polar orthorhombic (Pca21) HfO2 with Ca on 3.12% of the cation sites, compensating vacancies on 1.56% of the O sites and uncompensated vacancies on 3.12% of the O sites, stress-free, one quasi-random Hf31CaO61 cell | r2SCAN+rVV10 | average effective coordination number of Ca 5.9 | mean bond length around Ca 2.291 Å | average effective coordination number of Hf 6.4 | mean bond length around Hf 2.125 Å | average effective coordination number of O 3.4 | mean bond length around O 2.127 Å
MgO (magnesium oxide), interstitial H atom neighboring substitutional Al on the Mg site, charge +1, spin 1/2, about Cs symmetry, nucleus: Mg with 1 H at 1.87 Å and 6 O at 2.07 to 2.20 Å, 1.87 Å from the atom with the most spin, mean of 2 alike | DD-PBE0 on HSE06 geometries (remark: this charge is never the stable one; the isotropic part lacks core polarization) | A_iso(²⁵Mg) 2.40 MHz | axial component b of the ²⁵Mg hyperfine tensor (A∥ = A_iso + 2b) -0.75 MHz
amorphous gallium-zinc oxide (5:1 Ga:Zn), Ga atom (neighbours O at 1.82, 1.86, 1.90 and 1.94 Å; nearest metal Ga at 2.94 Å; 2.2 Å from the defect) at an O vacancy (charge +2; the missing O was bonded to 3 Ga; nearest metals Ga at 2.2 Å, Ga at 2.3 Å, Ga at 2.4 Å, Ga at 2.9 Å and Ga at 3.3 Å) | LAK on r2SCAN geometries (remark: such values missed their lab check; a learned potential made the glass) | ⁷¹Ga C_Q -23.4 MHz | EFG tensor asymmetry 0.25
adsorbate-free Rh(111), band of the skeletal bend at CH bonded to two C and Rh (mixed with the skeletal bend at Rh bonded to two C and 9 Rh; the highest in wavenumber of 3 such; one mode per cell) at the reacting site before the step C5H5* + H* → CpH (earlier: CpH dissociates at a bond to H), cell area 1.0 nm² | r2SCAN+rVV10 (remark: such values missed their lab check in r2SCAN+rVV10) | harmonic vibrational frequency 774 cm^-1 | harmonic frequency of the deuterated isotopologue (D replacing H) 722 cm^-1